Calculated properties

## reaction hfac* → CHC(CF3)O* + CF3CO* on Ru(0001), hfac: hexafluoroacetylacetonate
optB88-vdW//rev-vdW-DF2 results
remark: the same calculation in rev-vdW-DF2 missed its lab check
activation barrier from the adsorbed reactant: 0.74 eV

## CH$_{3}$CH$_{2}$CH$_{2}$CH$_{2}$* → CH$_{3}$CH$_{2}$CH$_{2}$CH* + H* step on the Al-terminated γ-TiAl(110) slab
rev-vdW-DF2 results
remark: this method missed its lab check
activation barrier from the adsorbed reactant: 0.74 eV

## reaction Al(C2H5)* → Al* + C2H5* on Al-terminated RuAl(100)
optB88-vdW//rev-vdW-DF2 results
remark: the same calculation in rev-vdW-DF2 missed its lab check
activation barrier from the adsorbed reactant: 0.06 eV

## elementary step SiHCH$_{3}$* + * → CH$_{3}$* + SiH* on Si-terminated TaSi$_{2}$(10-12)
optB88-vdW//rev-vdW-DF2 results
remark: the same calculation in rev-vdW-DF2 missed its lab check; the surface itself rearranges
activation barrier from the adsorbed reactant: 1.36 eV

## SiHF$_{2}$(a) → SiHF(a) + F(a) on the Mo(321) facet
rev-vdW-DF2 results
remark: this method missed its lab check
activation barrier from the adsorbed reactant: 0.33 eV

## surface reaction CH$_{2}$N_ads → CH$_{2}$_ads + N_ads on NiAl(110), Al/Ni termination
rev-vdW-DF2 results
remark: this method missed its lab check
activation barrier from the adsorbed reactant: 1.83 eV

## Ta(NH)Cl* → TaNCl* + H* on the N-terminated ε-TaN(10-11) surface
rev-vdW-DF2 results
remark: this method missed its lab check
activation barrier from the adsorbed reactant: 0.76 eV

## elementary step MoO(NH$_{2}$)Cl* → MoO(NH$_{2}$)* + Cl* on β-Mo$_{2}$N(001) (Mo/N termination)
optB88-vdW//rev-vdW-DF2 results
remark: the same calculation in rev-vdW-DF2 missed its lab check
activation barrier from the adsorbed reactant: 0.03 eV